DFT results

We ran PBEsol on the Al1 Ga1 In1 P3 (0 1 0) surface (Imm2) (4.0 Å thick film) and found that its ionization potential is 5.53 eV. We ran PBE+D3(BJ) on a sheet of HfZr2S6 (C2/m) (2 layers) and found that its calculated smallest direct gap is 1.179 eV.